Simulation summary

Calculations on monoclinic Ba7SnV16O40(SeO3)8 (Pm) with r²SCAN yield a density of 4.37 g/cm³, an energy above competing phases of 19 meV/atom and a cohesive energy of 5.33 eV/atom.